compound  space group  case  theory  remark  result
Gd₂AgZn  P4/mmm  (110)-oriented surface, 10.1 Å film  SOGGA  -  work function Φ 3.17 eV
Sc₃IrGa₂Al₃  -  (10-10) film, about 12 Å thick (on the ordered crystal's own axes), with Si for the outermost Ga  HSE06 hybrid DFT  -  electronic density of states near the Fermi level (within about 0.2 eV) 0.325 states/eV per atom
SrZn2In  R3m  (11-20) surface, 4.4 Å film  HSE06 hybrid DFT  -  work function Φ 3.58 eV
MgAg₂SiSSe₃  Cm  -  HSE06 hybrid DFT  -  calculated max. energy gap near EF 1.895 eV; calculated electronic gap between occupied and empty levels 1.895 eV
Cr₈B₃C  P422  -  r2SCAN meta-GGA  doubtful: the reference from which the result counts may be unsound  heat of formation -0.09 eV per atom
Ta₆Al₇  -  (10-11) film, about 13 Å thick, with Si for the outermost Al  HISS  -  work function Φ 3.94 eV
MnFePt2Ni12  P4/mmm  Zn substituting for Ni (next to 2 Mn, 8 Ni and 2 Pt), 1 in 24  DFT (PBEsol)  -  electronic density of states near the Fermi level (within about 0.4 eV) 1.266 states/eV per atom; spin polarization near the Fermi level -37.51 %; M_tot per cell 26.91 μ_B; largest single-site spin moment (m_max) 3.232 μ_B
LuCuAs₂  P4/nmm  (100)-oriented surface, 9.5 Å film  rev-vdW-DF2  -  electronic density of states near the Fermi level (within about 0.2 eV) 0.338 states/eV per atom